With r2SCAN+rVV10, we obtain for Pd2AuTl (P42/mmc, No. 131) (at 2 GPa) a D(E) averaged from about 0.4 eV below to about 0.4 eV above E_F of 0.345 states/eV per atom.

Calculations on dinickel silicide (Ni2Si) (Pnma, No. 62) (+2% uniaxial strain along [010]) with r2SCAN yield a D(E) averaged from about 0.4 eV below to about 0.4 eV above E_F of 0.406 states/eV per atom, an E_strained − E_unstrained of 3.277 meV atom⁻¹ and an axial stress under uniaxial loading (tensile positive) of 4.875 GPa.

With OFR2, we obtain for TiRuPtZn (I-4m2, No. 119) (on the lattice of TiCoPtZn) a D(E) averaged from about 0.4 eV below to about 0.4 eV above E_F of 0.179 states/eV per atom.

With LAK, we obtain for ordered Mg6ZnIn1.5Ga0.5 (P-6, No. 174) (+3% biaxial strain in the (10-10) plane) a D(E) averaged from about 0.4 eV below to about 0.4 eV above E_F of 0.365 states/eV per atom.

With MS-PBEl, we obtain for Pt7Ni2 (P-31m, No. 162) (spins ferromagnetic) a D(E) averaged from about 0.4 eV below to about 0.4 eV above E_F of 0.924 states/eV per atom, a spin polarisation near the Fermi level of -22.16 % and a largest local magnetic moment (spin contribution) of 1.213 Bohr magnetons.

With r2SCAN, we obtain for BaZnGa2Ge (F222) (I-4m2 order) a D(E) averaged from about 0.4 eV below to about 0.4 eV above E_F of 0.296 states/eV per atom.

With r2SCAN, we obtain for Mn2Rh5Cu (I4/mmm) (at 8 GPa) (remark: not the ground state) a D(E) averaged from about 0.4 eV below to about 0.4 eV above E_F of 1.043 states/eV per atom, a spin polarisation near the Fermi level of -3.00 % and a largest local magnetic moment (spin contribution) of 3.549 Bohr magnetons.

Calculations on Sc4H11F (Cm, No. 8) with AM05 yield a D(E) averaged from about 0.4 eV below to about 0.4 eV above E_F of 0.051 states/eV per atom.

Calculations on TiCu6Al6 (Immm, No. 71) with vdW-DF-cx yield a D(E) averaged from about 0.4 eV below to about 0.4 eV above E_F of 0.327 states/eV per atom.

Calculations on In5GaP2As4 (P4mm, No. 99) (at 4.5 GPa) with r2SCAN yield a D(E) averaged from about 0.4 eV below to about 0.4 eV above E_F of 0.431 states/eV per atom.

With OFR2, we obtain for HgInGa4Se8 (P-42m, No. 111) (-0.5% biaxial strain in the (001) plane) a D(E) averaged from about 0.4 eV below to about 0.4 eV above E_F of 0.291 states/eV per atom.

Calculations on Fe3Ir2PdNi6 (Pmm2, No. 25) with TM yield a D(E) averaged from about 0.4 eV below to about 0.4 eV above E_F of 0.903 states/eV per atom, a spin polarisation near the Fermi level of -28.68 % and a largest local magnetic moment (spin contribution) of 2.995 Bohr magnetons.

Calculations on plutonium monosilicide (PuSi) (Pnma, No. 62) with LDA yield a D(E) averaged from about 0.4 eV below to about 0.4 eV above E_F of 2.946 states/eV per atom, a spin polarisation near the Fermi level of 76.96 % and a largest local magnetic moment (spin contribution) of 5.145 Bohr magnetons.

With OFR2, we obtain for ordered YHf0.5Ti0.5Zn6 (P-6m2, No. 187) a D(E) averaged from about 0.4 eV below to about 0.4 eV above E_F of 0.469 states/eV per atom.

Calculations on TaNb2Mo13 (P4/mmm, No. 123) with r2SCAN (remark: doubtful) yield a D(E) averaged from about 0.4 eV below to about 0.4 eV above E_F of 0.449 states/eV per atom.

With BLYP, we obtain for Hg5SnSe4Te2 (Pm, No. 6) (on the lattice of Pb5SnSe4Te2) a D(E) averaged from about 0.4 eV below to about 0.4 eV above E_F of 0.429 states/eV per atom.

Calculations on BaPtPb (P213, No. 198) with LAK (remark: doubtful: the average over energy may be far from the value at the Fermi level itself, and can even change the other way) yield a D(E) averaged from about 0.4 eV below to about 0.4 eV above E_F of 0.351 states/eV per atom.

With v2-sregTM, we obtain for Cu2SiSe3 (Cm, No. 8) a D(E) averaged from about 0.4 eV below to about 0.4 eV above E_F of 0.132 states/eV per atom.

Calculations on AlB2Sb3 (P63mc, No. 186) with MS-B86bl yield a D(E) averaged from about 0.4 eV below to about 0.4 eV above E_F of 0.137 states/eV per atom.

With LDA, we obtain for In6AlAs2Bi5 (Cm, No. 8) a D(E) averaged from about 0.4 eV below to about 0.4 eV above E_F of 0.106 states/eV per atom.

With r2SCAN, we obtain for C14 TaCo2 (P63/mmc, No. 194) (+4.5% uniaxial strain along [11-20], other dimensions held) a D(E) averaged from about 0.4 eV below to about 0.4 eV above E_F of 1.416 states/eV per atom, an E_strained − E_unstrained of 32.14 meV atom⁻¹ and an axial stress under uniaxial loading (tensile positive) of 17.68 GPa.

With r2SCAN, we obtain for Mn3IrRhSe8 (Cm) (remark: not the ground state) a D(E) averaged from about 0.4 eV below to about 0.4 eV above E_F of 0.261 states/eV per atom, a spin polarisation near the Fermi level of 56.53 % and a largest local magnetic moment (spin contribution) of 4.305 Bohr magnetons.

With r2SCAN, we obtain for TiWAl10 (P312, No. 149) a D(E) averaged from about 0.4 eV below to about 0.4 eV above E_F of 0.372 states/eV per atom, a spin polarisation near the Fermi level of -22.21 %, a Hill-averaged shear modulus G_H of 77.57 GPa, a modulus of elasticity (Hill average) of 191.5 GPa, a C11 of 209.2 GPa and a C12 of 83.90 GPa.

Calculations on Sb3AsP12 (R3m, No. 160) with rev-vdW-DF2 yield a D(E) averaged from about 0.4 eV below to about 0.4 eV above E_F of 0.213 states/eV per atom.